DFT results

Task: estimate the PBE0-D3(BJ)//ωB97X-D3(BJ) result for the gas-phase dissociative ionization e⁻ + TaCl3(OiPr) → TaCl3⁺ + OiPr + 2 e⁻ (remark: not checked against measurements).
Answer: thermochemical threshold energy at 0 K 12.09 eV

Q: What does LAK on r²SCAN geometries give for a Ga atom (bonded to 4 O at 1.79 to 1.91 Å) in amorphous Ga-Zn oxide (Ga:Zn = 2:1) (defect-free, quenched sample 1) (remark: such values missed their lab check; a learned potential made the glass)?
A: The quadrupole coupling C_Q of ⁷¹Ga is 23.5 MHz.

Task: estimate the r²SCAN+rVV10 result for the reaction [CH3S]* + MoCl5 → Cl* + [CH3S]MoCl4 at a full inhibitor layer of methanethiol (bound by MeSH + OH* → CH3S* + H2O; 4.5 per nm²), less one molecule per cell, on amorphous Al2O3 surface with an OH density of 7.2 nm⁻² (1.11 nm² periodic slab model) (remark: an unconfirmed saddle; one patch of a glass that a learned potential made; the slab has a lower form).
Answer: Bader charge of the reacting Al atom at the transition state 2.57 e, Bader charge of the reacting S atom at the transition state -0.44 e, Bader charge of the reacting Mo atom at the transition state 2.01 e and Bader charge of the reacting Cl atom at the transition state -0.65 e

Q: What does RPBE//r²SCAN+rVV10 give for the etch step *MgBr + HBr(g) → *MgBr-Br + H (on 1 O) (HBr splitting its H-Br bond; once the site has reacted with 1 HBr) on bare MgO(100) (1.41 nm² cell) (remark: not checked against measurements; a barrierless path may exist; a lower path may exist; the product isn't quite the equation's)?
A: The reverse barrier (from an intermediate) is 0.73 eV.

Task: estimate the PBE0-D3(BJ)//ωB97X-D3(BJ) result for the gas-phase dissociation SnMe2I → SnMe2 + I (remark: not checked against measurements).
Answer: bond dissociation energy at 0 K 1.97 eV

Task: estimate the r²SCAN on PBEsol geometries result for Ag on Al's site at the 1/2⟨110⟩ edge dislocation in Al in Fm-3m (Burgers vector 1/2⟨110⟩, line along ⟨112⟩, glide plane (111), one defect per 9.8 Å of line) (remark: this method missed its lab check; may be wrong, to judge by measurements).
Answer: binding energy to the dislocation (positive if they attract) 0.04 eV

Q: What does r2SCAN give for an O atom (bonded to 1 In and 2 Ga; 3.75 Å from the defect) at an O vacancy holding one H (charge -1; as H on metal; the missing O was bonded to 3 In and 1 Ga; nearest metals In at 1.6 Å, In at 1.8 Å, In at 2.2 Å, Zn at 3.5 Å and Ga at 3.6 Å) in amorphous InGaZnO4 (a-InGaZnO4) (remark: not checked against measurements; a learned potential made the glass; metals trap two of the electrons, and in HSE06 such forms are almost never as stable as charge +1; without the cell's charged background, about 0.2 eV higher per unit of positive charge; with the core hole its sign may differ)?
A: The initial-state O 1s binding-energy shift (relative to its element's mean in the defect-free film) is 0.05 eV and the initial-state O 1s binding-energy shift (relative to the same atom without the defect) is -0.19 eV.

Q: What does r2SCAN give for a Zn atom (bonded to 4 O at 1.94 to 2.00 Å) in a-Ga-Zn-O (cation ratio Ga:Zn = 1:2) (quenched structure 1, no defects) (remark: such values missed their lab check; a learned potential made the glass)?
A: The quadrupole coupling C_Q of ⁶⁷Zn is 16.2 MHz and the field-gradient asymmetry η is 0.19.